Calculated properties

Task: estimate the transition-state theory on optB88-vdW//r2SCAN+rVV10 result for the reaction Hthd → thd* + H* (by O-H scission, opening one of the surface's Si-O bonds; Hthd = 2,2,6,6-tetramethyl-3,5-heptanedione (enol)) on methylated amorphous SiO2 as a model for SiOCH, with 2.8 Si–CH3 nm⁻² and 1.4 OH nm⁻² (1.45 nm² cell, gas at 10 Pa) (remark: r2SCAN+rVV10 missed its lab check on sticking probabilities; one patch of a glass that a learned potential made; the product can fall back, so it assumes a further step that takes 1 s; the slab may have a lower form; with estimated vibrations).
Answer: log10(r_net / s⁻¹) per site at 150 °C, competing reactions neglected -15.2, log10(r_net / s⁻¹) per site at 250 °C, competing reactions neglected -15.0, log10(r_net / s⁻¹) per site at 350 °C, competing reactions neglected -15.1 and log10(r_net / s⁻¹) per site at 450 °C, competing reactions neglected -15.2